{"compound": "bare Ru(0001)", "system": "reaction NiCp2 → C10H9Ni* + H* (by C-H scission; NiCp2 = bis(cyclopentadienyl)nickel) at a full inhibitor layer of aniline (bound by aniline → C6H6N* + ½ H2; 1.9 per nm²), 1.57 nm² cell, gas at 10 Pa", "method": "transition-state theory on optB88-vdW//r2SCAN+rVV10", "remark": "not checked against measurements; assumes that the H is carried off; from a constrained structure, not a true saddle; the top may be a constrained point on the way into the layer; with estimated vibrations", "log10 of the net rate per site in s⁻¹, ignoring competing reactions (150 °C)": 4.3, "log10 of the net rate per site in s⁻¹, ignoring competing reactions (250 °C)": 4.2, "log10 of the net rate per site in s⁻¹, ignoring competing reactions (350 °C)": 3.7}
{"compound": "non-crystalline HfO₂ with 6.7 surface OH groups per square nanometer", "system": "reaction O-H* + HfCp(OMe)3 → O-Hf(C5H5)(OMe)2* + MeOH (HfCp(OMe)3 = (cyclopentadienyl)trimethoxohafnium) at a full inhibitor layer of (dimethylamino)trimethylsilane (bound by SiMe3(NMe2) + H* → SiC3H9* + C2H7N; 2.5 per nm²), 1.19 nm² periodic slab, gas held at 10 Pa", "method": "transition-state theory on ωB97M-V//r2SCAN+rVV10", "remark": "not checked against measurements; one patch of a glass that a learned potential made; with estimated vibrations", "log10 of the net rate per site in s⁻¹, ignoring competing reactions (150 °C)": -7.6, "log10 of the net rate per site in s⁻¹, ignoring competing reactions (250 °C)": -7.5, "log10 of the net rate per site in s⁻¹, ignoring competing reactions (350 °C)": -7.5}
{"compound": "non-crystalline Al₂O₃ with 7.2 surface OH groups per square nanometer", "system": "reaction O-H* + GaCl3 → O-GaCl2* + HCl at a full inhibitor layer of aniline (bound by aniline + OH* → C6H6N* + H2O; 4.5 per nm²), less one molecule per cell,, 1.11 nm² periodic slab, gas held at 10 Pa", "method": "transition-state theory on ωB97M-V//r2SCAN+rVV10", "remark": "not checked against measurements; one patch of a glass that a learned potential made; the slab has a lower form; with estimated vibrations", "log10 of the net rate per site in s⁻¹, ignoring competing reactions (150 °C)": 3.3, "log10 of the net rate per site in s⁻¹, ignoring competing reactions (250 °C)": 3.3, "log10 of the net rate per site in s⁻¹, ignoring competing reactions (350 °C)": 2.6}
{"compound": "bare TiN(100)", "system": "reaction [C4H10Si]H* + Ru(EtCp)2 → [C4H10Si]Ru(EtCp)* + EtCpH (Ru(EtCp)2 = bis(ethylcyclopentadienyl)ruthenium) at a full inhibitor layer of butylsilane (bound by SiH3(nBu) → SiC4H11* + ½ H2; 5.6 per nm²), 1.78 nm² cell, gas at 10 Pa", "method": "transition-state theory on rev-vdW-DF2//r2SCAN+rVV10", "remark": "not checked against measurements; from a constrained structure, not a true saddle; other bonds change too; the final products' energy is unknown; with estimated vibrations", "log10 of the net rate per site in s⁻¹, ignoring competing reactions (150 °C)": -88.1, "log10 of the net rate per site in s⁻¹, ignoring competing reactions (250 °C)": -71.4, "log10 of the net rate per site in s⁻¹, ignoring competing reactions (350 °C)": -60.1}
{"compound": "alpha-cristobalite SiO₂(101) with 4.9 surface Si-H sites/nm²", "system": "reaction Si-H* + Hf(NEtMe)4 → Si-NEtMe* + HfH(NEtMe)3 (Hf(NEtMe)4 = tetrakis(ethylmethylamido)hafnium), 1.63 nm² periodic slab, gas held at 10 Pa", "method": "transition-state theory on HSE06-D3(BJ)//r2SCAN+rVV10", "remark": "r2SCAN+rVV10 missed its lab check on sticking probabilities; an unconfirmed saddle; with estimated vibrations", "log10 of the net rate per site in s⁻¹, ignoring competing reactions (150 °C)": -3.1, "log10 of the net rate per site in s⁻¹, ignoring competing reactions (250 °C)": -3.7, "log10 of the net rate per site in s⁻¹, ignoring competing reactions (350 °C)": -4.1, "log10 of the net rate per site in s⁻¹, ignoring competing reactions (450 °C)": -4.3}
{"compound": "bare W(110)", "system": "reaction [C6H5S]* + HfCl4 → Cl* + [C6H5S]HfCl3* at a full inhibitor layer of benzenethiol (bound by PhSH → C6H5S* + ½ H2; 2.0 per nm²), less one molecule per cell,, 1.48 nm² cell, gas at 10 Pa", "method": "transition-state theory on rev-vdW-DF2//r2SCAN+rVV10", "remark": "not checked against measurements; a higher saddle may lie on the way; the product can fall back, so it assumes a further step that takes 1 s; with estimated vibrations", "log10 of the net rate per site in s⁻¹, ignoring competing reactions (150 °C)": -8.8, "log10 of the net rate per site in s⁻¹, ignoring competing reactions (250 °C)": -7.1, "log10 of the net rate per site in s⁻¹, ignoring competing reactions (350 °C)": -6.0}
{"compound": "amorphous Si₃N₄ with 4.3 NH₂ and 4.3 NH per 100 Å² of surface", "system": "reaction C9H22NO3Si* → C9H20O3Si + NH2* at a full inhibitor layer of (3-aminopropyl)triethoxysilane (bound by APTES → SiC9H22NO3* + H*; 1.7 per nm²), in-plane cell area 1.16 nm²", "method": "transition-state theory on rev-vdW-DF2//r2SCAN+rVV10", "remark": "r2SCAN+rVV10 missed its lab check on layers' densities and losses; its edge-sharing tetrahedra may be unusually reactive; one patch of a glass that a learned potential made; the slab has a lower form", "log10 of the net rate per site in s⁻¹, ignoring competing reactions (150 °C)": -18.8, "log10 of the net rate per site in s⁻¹, ignoring competing reactions (250 °C)": -12.8, "log10 of the net rate per site in s⁻¹, ignoring competing reactions (350 °C)": -8.8, "log10 of the net rate per site in s⁻¹, ignoring competing reactions (450 °C)": -5.8}
{"compound": "clean copper (111) surface", "system": "reaction [C3H7O]* + Hf(NMe2)4 → NMe2* + [C3H7O]Hf(NMe2)3 (Hf(NMe2)4 = tetrakis(dimethylamido)hafnium) at a full inhibitor layer of isopropanol (bound by iPrOH → C3H7O* + ½ H2; 3.4 per nm²), less one molecule per cell,, 1.48 nm² periodic slab, gas held at 10 Pa", "method": "transition-state theory on optB88-vdW//r2SCAN+rVV10", "remark": "not checked against measurements; from a constrained structure, not a true saddle; the products lie above the transition state; the top may be a constrained point on the way into the layer; with estimated vibrations", "log10 of the net rate per site in s⁻¹, ignoring competing reactions (150 °C)": -3.1, "log10 of the net rate per site in s⁻¹, ignoring competing reactions (250 °C)": -3.5, "log10 of the net rate per site in s⁻¹, ignoring competing reactions (350 °C)": -3.8}
{"compound": "0.50 ML O/Mo(110) in the (2×1) phase (3-fold hollow sites)", "system": "reaction O-[C3H9Si]* + Hf(NMe2)4 → O-Hf(NMe2)3* + [C3H9Si]NMe2 (Hf(NMe2)4 = tetrakis(dimethylamido)hafnium) at a full inhibitor layer of (dimethylamino)trimethylsilane (bound by SiMe3(NMe2) → SiC3H9* + C2H6N*; 1.1 per nm²), 1.82 nm² periodic slab, gas held at 10 Pa", "method": "transition-state theory on rev-vdW-DF2//r2SCAN+rVV10", "remark": "not checked against measurements; from a constrained structure, not a true saddle; other bonds change too; the top is only an upper limit; the top may be a constrained point on the way into the layer; with estimated vibrations", "log10 of the net rate per site in s⁻¹, ignoring competing reactions (150 °C)": -26.7, "log10 of the net rate per site in s⁻¹, ignoring competing reactions (250 °C)": -23.1, "log10 of the net rate per site in s⁻¹, ignoring competing reactions (350 °C)": -20.5}
{"compound": "bare Pt(111)", "system": "reaction [C4H10O3P]* + Ru(tmm)(CO)3 → [C4H10O3P]Ru(tmm)(CO)2* + CO (Ru(tmm)(CO)3 = tricarbonyl(trimethylenemethane)ruthenium) at a full inhibitor layer of butylphosphonic acid (bound by BuPO3H2 → PC4H10O3* + ½ H2; 4.8 per nm²), less one molecule per cell,, 1.67 nm² cell, gas at 10 Pa", "method": "transition-state theory on optB88-vdW//r2SCAN+rVV10", "remark": "not checked against measurements; from a constrained structure, not a true saddle; the reference layer relaxed to a lower form; with estimated vibrations", "log10 of the net rate per site in s⁻¹, ignoring competing reactions (150 °C)": -13.5, "log10 of the net rate per site in s⁻¹, ignoring competing reactions (250 °C)": -11.3, "log10 of the net rate per site in s⁻¹, ignoring competing reactions (350 °C)": -9.8}
{"compound": "disordered RuO₂ layer on Ru(0001), with 3.8 OH per nm² (a model of ruthenium's native oxide)", "system": "reaction C3H9Si* + H2O → C3H10OSi + H* at a full inhibitor layer of (dimethylamino)trimethylsilane (bound by SiMe3(NMe2) + H* → SiC3H9* + C2H7N; 2.5 per nm²), 1.57 nm² periodic slab, gas held at 10 Pa", "method": "transition-state theory on r2SCAN+rVV10", "remark": "this method missed its lab check on layers' densities and losses; a higher saddle may lie on the way; a lower path may exist; one patch of a glass that a learned potential made; the loss may only thin the layer; with estimated vibrations", "log10 of the net rate per site in s⁻¹, ignoring competing reactions (150 °C)": -13.0, "log10 of the net rate per site in s⁻¹, ignoring competing reactions (250 °C)": -10.4, "log10 of the net rate per site in s⁻¹, ignoring competing reactions (350 °C)": -8.7, "log10 of the net rate per site in s⁻¹, ignoring competing reactions (450 °C)": -7.5}
{"compound": "hydroxylated ZrO₂(1̄11) in the monoclinic phase, with 4.5 bridging OH/nm²", "system": "reaction O-H* + Mo(cht)(CO)3 → O-Mo(CO)3(cht·H)* (Mo(cht)(CO)3 = tricarbonyl(cycloheptatriene)molybdenum), 1.33 nm² periodic slab, gas held at 10 Pa", "method": "transition-state theory on ωB97M-V//r2SCAN+rVV10", "remark": "r2SCAN+rVV10 missed its lab check on sticking probabilities; a lower, reacted state exists; includes a rearrangement of the surface; the product can fall back, so it assumes a further step that takes 1 s", "log10 of the net rate per site in s⁻¹, ignoring competing reactions (150 °C)": -8.4, "log10 of the net rate per site in s⁻¹, ignoring competing reactions (250 °C)": -9.6, "log10 of the net rate per site in s⁻¹, ignoring competing reactions (350 °C)": -10.5, "log10 of the net rate per site in s⁻¹, ignoring competing reactions (450 °C)": -11.0}
{"compound": "Si(100)-(2×1), with one OH and one H on each dimer, and every OH on the same side of the row", "system": "reaction O-H* + Hf(NEtMe)4 → O-Hf(NEtMe)3* + HNEtMe (Hf(NEtMe)4 = tetrakis(ethylmethylamido)hafnium), 1.18 nm² cell, gas at 10 Pa", "method": "transition-state theory on r2SCAN+rVV10", "remark": "this method missed its lab check on sticking probabilities; an upper limit; crowded by its periodic images; no saddle was found", "log10 of the net rate per site in s⁻¹, ignoring competing reactions (150 °C)": 4.1, "log10 of the net rate per site in s⁻¹, ignoring competing reactions (250 °C)": 4.1, "log10 of the net rate per site in s⁻¹, ignoring competing reactions (350 °C)": 4.0, "log10 of the net rate per site in s⁻¹, ignoring competing reactions (450 °C)": 4.0}
{"compound": "uncovered cubic TaN(100) in a distorted form", "system": "reaction HfCpCl3 → C5H4Cl3Hf* + H* (by C-H scission, with the H going to the surface's N; HfCpCl3 = trichloro(cyclopentadienyl)hafnium), 1.54 nm² periodic slab, gas held at 10 Pa", "method": "transition-state theory on rev-vdW-DF2//r2SCAN+rVV10", "remark": "this method missed its lab check on sticking probabilities; a structure isn't fully relaxed; its electronic state is in doubt; the ideal slab's distortion is peculiar to this cell; the product can fall back, so it assumes a further step that takes 1 s; with estimated vibrations", "log10 of the net rate per site in s⁻¹, ignoring competing reactions (150 °C)": -6.0, "log10 of the net rate per site in s⁻¹, ignoring competing reactions (250 °C)": -4.8, "log10 of the net rate per site in s⁻¹, ignoring competing reactions (350 °C)": -3.9, "log10 of the net rate per site in s⁻¹, ignoring competing reactions (450 °C)": -3.2}
{"compound": "amorphous MoO3 with 4.1 OH per nm² (a model of molybdenum's native oxide), carrying the product of O-H* + Ru(acac)3 → O-Ru(acac)2* + Hacac", "system": "reaction Ru(acac)2* + H2 → RuH(acac)* + Hacac, 1.46 nm² cell, gas at 10 Pa", "method": "transition-state theory on HSE06-D3(BJ)//r2SCAN+rVV10", "remark": "not checked against measurements; one patch of a glass that a learned potential made; the precursor's own reaction is doubtful", "log10 of the net rate per site in s⁻¹, ignoring competing reactions (150 °C)": -14.8, "log10 of the net rate per site in s⁻¹, ignoring competing reactions (250 °C)": -11.5, "log10 of the net rate per site in s⁻¹, ignoring competing reactions (350 °C)": -9.3, "log10 of the net rate per site in s⁻¹, ignoring competing reactions (450 °C)": -7.6}